Simulation summary

cubic Al1 Mo1 Ru2 (space group No. 225), using the NbRu<sub>2</sub>Al cell parameters by optB88-vdW -> density of states N(E) averaged over approximately E<sub>F</sub> ± 0.2 eV 1.047 states/eV per atom, Fermi velocity averaged over the Fermi surface 2.233 10⁵ m/s, G<sub>Hill</sub> 60.73 GPa, modulus of elasticity (Hill average) 166.2 GPa, C<sub>11</sub> 257.1 GPa, C<sub>12</sub> 186.1 GPa
orthorhombic ordered MgS<sub>0.25</sub>Se<sub>0.25</sub>Te<sub>0.5</sub> (space group No. 38) by PBE0 -> calculated energy gap 3.35 eV
trigonal Al1 As6 Ga3 In2 (space group No. 156) by PBE0 -> calculated lowest direct band-gap energy E<sub>dir</sub> 1.487 eV
Al1 N1, nanosheet by HSE06@PBE -> VBM depth below vacuum 6.23 eV
Mo1 Nb2 S4 Se2, nanosheet by GFN1-xTB (tight binding) -> density of states N(E) averaged over approximately E<sub>F</sub> ± 0.2 eV 1.029 states/eV per atom
hexagonal As1 Ti1 (space group No. 194), strained +4.5% in shear between [1-100] and [11-20] by GGA-PBEsol -> mean distance to the closest neighbouring atom 2.523 Å, d<sub>min</sub>(As–first shell) 2.496 Å, maximum first-shell bond length around arsenic 2.631 Å
monoclinic Fe3 Ni1 P4 (space group No. 6), under uniaxial strain of -1.5% in the [100] direction by GGA-PBEsol -> unit-cell edge length a 4.913 Å, b-axis length 3.227 Å, length of lattice vector c 5.589 Å, mass per unit volume 6.561 g/cm3, mean distance to the closest neighbouring atom 2.191 Å, d<sub>min</sub>(Ni–first shell) 2.206 Å
Cd6S3SeTe2 (space group P3m1) by PET-OMAD-S (machine-learned potential) -> V/N 28.3 Å^3/atom